Calculated properties

gaseous [V(iPr)4]2
functional: ωB97M-V//PBE0-D3(BJ)
remark: spin-contaminated; a ground state's spin is unsure
energy of the triplet relative to the singlet: 0.0 kJ/mol